Calculated properties

| Crystal | Symmetry | Case | Theory | Result |
|---|---|---|---|---|
| MoSi2-type Au₂Al | - | (101) face, film 15.6 angstroms in thickness | r²SCAN | average nearest-neighbor distance 2.642 Å; minimum interatomic distance 2.523 Å |
| YAgCuIn | F-43m | (110) surface, 9.5 Å film | r²SCAN | average nearest-neighbor distance 2.857 Å; vertical distance between the film's topmost and bottommost nuclei 7.444 Å; minimum interatomic distance 2.813 Å |
| GeSi8C | R3m | (11-20) surface, 3.7 Å film | GGA-PBEsol | average nearest-neighbor distance 2.155 Å; vertical distance between the film's topmost and bottommost nuclei 2.694 Å; minimum interatomic distance 1.819 Å |
| Ti₂HgBr₄ | No. 12 | (010) face, film 8.6 angstroms in thickness | GGA-PBEsol | average nearest-neighbor distance 2.600 Å; vertical distance between the film's topmost and bottommost nuclei 7.216 Å; minimum interatomic distance 2.433 Å |
| InRhO₃ perovskite | - | (001) face, film 7.9 angstroms in thickness | HSE | average nearest-neighbor distance 2.012 Å; vertical distance between the film's topmost and bottommost nuclei 6.883 Å; minimum interatomic distance 1.913 Å |
| IrIn5 | I4/mcm | (100) surface, 7.1 Å film | r²SCAN | average nearest-neighbor distance 2.730 Å; vertical distance between the film's topmost and bottommost nuclei 6.298 Å; minimum interatomic distance 2.689 Å |
| MnCo₃Ga₄ | No. 123 | (110) face, film 7.9 angstroms in thickness | GGA-PBEsol | average nearest-neighbor distance 2.432 Å; vertical distance between the film's topmost and bottommost nuclei 6.381 Å; minimum interatomic distance 2.376 Å |
| Ta₅W | No. 65 | (010) face, film 13.9 angstroms in thickness | r²SCAN | average nearest-neighbor distance 2.780 Å; vertical distance between the film's topmost and bottommost nuclei 11.52 Å; minimum interatomic distance 2.737 Å |